DFT results

Task: estimate the r²SCAN-L result for orthorhombic SnCuNiPd (Pmmm) (shear strain of +1.2% between the [001] and [010] directions).
Answer: N(E) within ~0.2 eV of EF 0.446 states/eV per atom, average Fermi velocity 5.791 10⁵ m/s, strain-induced change in total energy 0.329 meV per atom and shear stress 0.622 GPa

Q: What does r²SCAN-L give for tetragonal AgSc2CSn (P4/mmm)?
A: The N(E) within ~0.2 eV of EF is 0.388 states/eV per atom.

Task: estimate the r²SCAN result for orthorhombic ZnSr4Si3 (Pmm2).
Answer: N(E) within ~0.2 eV of EF 0.391 states/eV per atom

Q: What does PBEsol+SOC give for tetragonal In2AlMnEu (P4/mmm)?
A: The N(E) within ~0.2 eV of EF is 1.018 states/eV per atom, the highest spin moment of any atom is 6.583 μ_B and the magnitude of the largest atomic orbital magnetic moment is 0.233 μ_B.

Q: What does GGA-PBEsol give for monoclinic ordered Mo0.5W0.5Pt2 (C2/m) (biaxially strained by -1.6% in the (100) plane)?
A: The N(E) within ~0.2 eV of EF is 0.548 states/eV per atom, the strain-induced change in total energy is 16.49 meV per atom and the average in-plane normal stress (+ tensile, − compressive) is -11.50 GPa.

Q: What does GGA-PBEsol give for tetragonal La2Mg2Sb2C (I4/mmm)?
A: The N(E) within ~0.2 eV of EF is 0.217 states/eV per atom, the shear modulus (VRH average) is 37.16 GPa, the modulus of elasticity (Hill average) is 92.42 GPa, the elastic constant C11 is 118.9 GPa, the elastic constant C12 is 58.29 GPa and the elastic constant C13 is 21.56 GPa.

Q: What does LDA give for monoclinic Sn6CSe2 (C2/m)?
A: The N(E) within ~0.2 eV of EF is 0.370 states/eV per atom.

Task: estimate the LDA result for tetragonal Ag3Ti (I4/mmm).
Answer: N(E) within ~0.2 eV of EF 0.892 states/eV per atom, average Fermi velocity 2.755 10⁵ m/s, highest spin moment of any atom 0.000 μ_B, shear modulus (VRH average) 42.26 GPa, modulus of elasticity (Hill average) 115.4 GPa and elastic constant C11 179.3 GPa

Q: What does r²SCAN give for monoclinic HgCu2GeSeTe3 (Cm) (biaxially strained by +2.4% in the (001) plane)?
A: The N(E) within ~0.2 eV of EF is 0.058 states/eV per atom, the strain-induced change in total energy is 5.317 meV per atom and the average in-plane normal stress (+ tensile, − compressive) is 1.324 GPa.

Task: estimate the GGA-PBEsol result for monoclinic CuNiWTi (Pm).
Answer: N(E) within ~0.2 eV of EF 0.675 states/eV per atom

Task: estimate the WC result for rhombohedral Cu6Pt (R-3).
Answer: N(E) within ~0.2 eV of EF 0.313 states/eV per atom

Q: What does rSCAN give for delta-Ni2Al3 (shear strain of +0.75% between the [1-100] and [0001] directions)?
A: The N(E) within ~0.2 eV of EF is 0.240 states/eV per atom.

Task: estimate the LDA result for cubic GaNiIrCd (F-43m).
Answer: N(E) within ~0.2 eV of EF 0.486 states/eV per atom, average Fermi velocity 5.181 10⁵ m/s, elastic constant C11 186.1 GPa, elastic constant C12 207.4 GPa and elastic constant C44 40.02 GPa

Task: estimate the rVV10 result for Ta2PdS6 (C2/m) (-0.75% biaxial strain in the (001) plane).
Answer: N(E) within ~0.2 eV of EF 0.140 states/eV per atom, strain-induced change in total energy 0.870 meV per atom and average in-plane normal stress (+ tensile, − compressive) -0.908 GPa

Q: What does HSE12 give for trigonal TiW2S2Se4 (P3m1)?
A: The N(E) within ~0.2 eV of EF is 0.116 states/eV per atom.

Q: What does SG4 give for rhombohedral ordered Hg0.6Mg0.4Te (R-3m) (remark: doubtful: the k-mesh, or the interpolation on it, may be too coarse)?
A: The N(E) within ~0.2 eV of EF is 0.463 states/eV per atom.

Q: What does r²SCAN-L give for orthorhombic AlWO4 (Cmmm) (biaxially strained by -0.75% in the (001) plane)?
A: The N(E) within ~0.2 eV of EF is 0.169 states/eV per atom, the strain-induced change in total energy is 2.092 meV per atom and the average in-plane normal stress (+ tensile, − compressive) is -3.921 GPa.

Task: estimate the HSE06+D3(BJ) result for gray As (R-3m) (+4.5% uniaxial strain along [11-20], other dimensions held) (remark: doubtful: the k-mesh, or the interpolation on it, may be too coarse).
Answer: N(E) within ~0.2 eV of EF 0.046 states/eV per atom

Task: estimate the LDA result for hexagonal CuPdCo4 (P-6).
Answer: N(E) within ~0.2 eV of EF 0.927 states/eV per atom, spin polarization ratio near the Fermi energy -68.68 %, shear modulus (VRH average) 92.35 GPa, modulus of elasticity (Hill average) 245.9 GPa, elastic constant C11 377.3 GPa and elastic constant C12 201.8 GPa

Q: What does GGA-PBEsol give for tetragonal BiUTe (P4/nmm) (biaxially strained by +2% in the (001) plane)?
A: The N(E) within ~0.2 eV of EF is 2.602 states/eV per atom, the spin polarization ratio near the Fermi energy is 90.09 %, the highest spin moment of any atom is 2.519 μ_B, the strain-induced change in total energy is 12.03 meV per atom and the average in-plane normal stress (+ tensile, − compressive) is 3.181 GPa.

Q: What does GGA-PBEsol give for tetragonal CdSnSe2 (P4/mmm) (keeping the SnGeSe2 lattice)?
A: The N(E) within ~0.2 eV of EF is 0.202 states/eV per atom and the average Fermi velocity is 7.345 10⁵ m/s.

Q: What does AM05 give for tetragonal CoRuSc4 (I422) (under an applied pressure of 6 GPa)?
A: The N(E) within ~0.2 eV of EF is 1.026 states/eV per atom.

Task: estimate the WC result for cubic AlAgNiHf (F-43m).
Answer: N(E) within ~0.2 eV of EF 0.495 states/eV per atom and average Fermi velocity 3.136 10⁵ m/s

Task: estimate the LDA result for tetragonal Al2Rh3Fe (P4/mmm) (biaxially strained by -0.8% in the (001) plane).
Answer: N(E) within ~0.2 eV of EF 0.489 states/eV per atom, spin polarization ratio near the Fermi energy -60.96 %, highest spin moment of any atom 2.943 μ_B, magnetocrystalline anisotropy energy (MAE, easy axis positive) 0.007 meV per atom, K_MCA (> 0 for an easy axis) 0.090 MJ/m³ and orbital moment m_orb of the most strongly magnetic element 0.070 μ_B

Q: What does LDA+SOC give for tetragonal NpP2 (P4/nmm)?
A: The N(E) within ~0.2 eV of EF is 1.385 states/eV per atom, the highest spin moment of any atom is 1.690 μ_B and the magnitude of the largest atomic orbital magnetic moment is 2.090 μ_B.

Task: estimate the optB88-vdW result for hexagonal GaAuSeTe (P-6m2).
Answer: N(E) within ~0.2 eV of EF 0.416 states/eV per atom

Q: What does GGA-PBEsol give for tetragonal AlCu3Ag4 (I4/mmm) (under uniaxial strain of +2.4% in the [001] direction)?
A: The N(E) within ~0.2 eV of EF is 0.284 states/eV per atom, the strain-induced change in total energy is 1.572 meV per atom and the axial stress under uniaxial loading (tensile positive) is 1.392 GPa.

Task: estimate the HSEsol result for YPd5Se (P4/mmm) (on the lattice of YPd5Te).
Answer: N(E) within ~0.2 eV of EF 0.373 states/eV per atom

Task: estimate the r²SCAN+D3(BJ) result for rhombohedral SnTe2 (R-3m).
Answer: N(E) within ~0.2 eV of EF 0.533 states/eV per atom, average Fermi velocity 5.002 10⁵ m/s, shear modulus (VRH average) 11.91 GPa, modulus of elasticity (Hill average) 31.68 GPa, elastic constant C11 68.72 GPa and elastic constant C12 29.01 GPa

Task: estimate the MS1 result for tetragonal Zn4Cu3Mn (P4/mmm) (biaxially strained by +0.75% in the (100) plane).
Answer: N(E) within ~0.2 eV of EF 0.323 states/eV per atom, spin polarization ratio near the Fermi energy -22.21 % and highest spin moment of any atom 2.980 μ_B

Task: estimate the LDA result for monoclinic BiSnIn3 (P21/m) (remark: doubtful).
Answer: N(E) within ~0.2 eV of EF 0.386 states/eV per atom

Task: estimate the GGA-PBEsol result for Mn3CoIn4 (P4/mmm) (on the lattice of Mn3CoSn4) (remark: doubtful).
Answer: N(E) within ~0.2 eV of EF 0.721 states/eV per atom, spin polarization ratio near the Fermi energy -35.45 %, highest spin moment of any atom 3.199 μ_B, magnetocrystalline anisotropy energy (MAE, easy axis positive) 0.130 meV per atom, K_MCA (> 0 for an easy axis) 1.243 MJ/m³ and orbital moment m_orb of the most strongly magnetic element 0.024 μ_B